Simulation summary

compound; space group; case; theory; result
C8H4KNO2 (phthalimide potassium salt); P21/c, monoclinic; -; r2SCAN+rVV10; "mean K on-site force constant 42 N/m; mean C on-site force constant 795 N/m; mean O on-site force constant 435 N/m; mean N on-site force constant 536 N/m; mean H on-site force constant 226 N/m"
Zn2AuGaTe4; I-42m, tetragonal; 300 K; r2SCAN+rVV10; "upper cut-off frequency enclosing 50% of the integrated spectral thermal conductivity κ(ω) for 100 nm grains 47 1/cm; upper cut-off frequency enclosing 90% of the integrated spectral thermal conductivity κ(ω) for 100 nm grains 86 1/cm"
MgAlCrO4 spinel; Imma, orthorhombic; -; r2SCAN+U; "average phonon frequency of the Mg atoms 363 1/cm; average phonon frequency of the Al atoms 415 1/cm; average phonon frequency of the Cr atoms 335 1/cm; average phonon frequency of the O atoms 505 1/cm"
InBr3 (indium tribromide); C2/m, monoclinic; valence-band holes; HSE06 + spin-orbit coupling; "peak thermoelectric power factor per relaxation time at room temperature 22 ×10¹⁰ W/(m K² s); peak thermoelectric power factor per relaxation time at 600 K 29 ×10¹⁰ W/(m K² s); peak thermoelectric power factor per relaxation time at 900 K 30 ×10¹⁰ W/(m K² s)"
Cu2BeGeS4; I-42m, tetragonal; 300 K; r²SCAN; "upper cut-off frequency enclosing 50% of the integrated spectral thermal conductivity κ(ω) for 100 nm grains 69 1/cm; upper cut-off frequency enclosing 90% of the integrated spectral thermal conductivity κ(ω) for 100 nm grains 136 1/cm"
Ba2PdH4; Pnma; electrons; HSE06 + spin-orbit coupling; "Seebeck coefficient at room temperature and a carrier concentration of 1e+18 cm⁻³ -553 μV/K; Seebeck coefficient at room temperature and a carrier concentration of 1e+19 cm⁻³ -357 μV/K; Seebeck coefficient at room temperature and a carrier concentration of 1e+20 cm⁻³ -178 μV/K; Seebeck coefficient at room temperature and a carrier concentration of 1e+21 cm⁻³ -71 μV/K"
pyrite-type SiP2; Pa-3; -; r²SCAN; "root-mean-square displacement of Si along one axis at 0 K 0.048 Å; root-mean-square displacement of P along one axis at 0 K 0.044 Å"
CsLiHgS2; Cmme, orthorhombic; 300 K; r2SCAN+rVV10; "v_median of heat carriers along the axis of smallest κ 0.94 km/s; median lifetime of heat-carrying phonons along the direction of lowest thermal conductivity 11 ps"